We ran PBEsol on ordered Mg0.75Zn0.25O in P3m1 (biaxially strained by -0.75% in the (0001) plane) and found that its volume per atom is 11.8 Å^3/atom.
We ran r2SCAN on In3NP2 in P63mc and found that its volume per atom is 22.2 Å^3/atom.
When O12PbSr4Zr3 in Im-3m is calculated with PBEsol, the volume per atom is 14.3 Å^3/atom.
We ran PBEsol on AgAu2In2Sn in P-4m2 (biaxially strained by -0.75% in the (001) plane) and found that its volume per atom is 22.6 Å^3/atom.